First-principles data

| formula | space group | theory | result |
|---|---|---|---|
| Cd3 Hg1 Te4 (102) | I$\bar{4}$2m | the study of adsorption in HSE06 (starting from r²SCAN+rVV10's structures) | HSE06 ΔE$_{ads}$(S) 0.87 eV; HSE06 adsorption energy of O relative to that of S 1.46 eV |
| vanadium dioxide fluoride (VO$_{2}$F) | Cc | r²SCAN+rVV10 | shear modulus μ 50 GPa; elastic modulus 106 GPa |